Calculated properties

HSE predicts that the (311) surface of Cu3Sn [Pm-3m] (10.3 Å film) has a N(E) within ~0.2 eV of EF of 0.260 states/eV per atom.